DFT results

[PBEsol] RhPt5 (space group P4/mmm): c33 = 377.9 GPa, c44 = 93.96 GPa, VRH Poisson's ratio = 0.366, polycrystalline longitudinal elastic wave velocity v_l = 4.473 km s⁻¹, transverse wave speed c_T in a polycrystalline solid = 2.056 km s⁻¹, elastic Debye temperature θ_D = 281.0 K
[r2SCAN] TiNbAu (space group P4/nmm): volume = 17 Å^3/atom
[r2SCAN] BaFeN3(010) (space group C2/m), 4.4 Å thick film: mean distance to the closest neighbouring atom = 1.683 angstrom, slab thickness d between the centres of the outermost atoms = 2.108 angstrom, shortest interatomic distance = 1.172 angstrom
[HSE06] Y8Si3Ge5O28 (space group P1): modulus of rigidity (Hill average) = 65.01 GPa, VRH Young's modulus = 170.2 GPa, Y2Ge2O7–Y2Si2O7 mixing energy (P43212 endmembers as reference) = 1.747 meV atom⁻¹, VRH Poisson's ratio = 0.309, polycrystalline longitudinal elastic wave velocity v_l = 7.031 km s⁻¹, transverse wave speed c_T in a polycrystalline solid = 3.693 km s⁻¹